Calculated properties

Compound	Symmetry	Case	Method	Remark	Result
SeS2	No. 1	-	PBEsol+D3(BJ)	-	calculated widest DOS gap near the Fermi level EF 1.242 eV; calculated gap between the highest occupied and lowest unoccupied levels 1.242 eV
Cu2ZnSnS4	Pmn21	Se substituting for S (site 1 of 3), 1 in 16	DFT-LDA	doubtful: it includes the strain energy of another functional's geometry	energy of substitution 0.5 eV
Nb3Ru4Cu	I4/mmm	(100) surface, 6.6 Å film	HISS	-	electron work function 4.7 eV
In4GaP2Sb3	No. 1	zinc-on-indium substitution (ZnIn) (site 1 of 4), 1 in every 16 substituted	DFT-LDA	-	calculated gap between the highest occupied and lowest unoccupied levels 0.000 eV
HfSTe	No. 6	two-dimensional (2D) nanosheet, 2-layer-thick film	DFT-LDA	-	average DOS within approximately ±0.2 eV of the Fermi level 0.137 states/eV per atom
LuOBr	No. 166	two-dimensional (2D) nanosheet, 2-layer-thick film	optB88-vdW	-	VBM depth below vacuum 7.4 eV
(010) RuSeTe surface	No. 14	12.3-Å-thick slab	HISS+SOC	-	electron affinity 4.3 eV
HfSnS3Te	P3m1	P substituting for S (site 1 of 3), 1 in 12	r²SCAN+D3(BJ)	-	energy of substitution 2.4 eV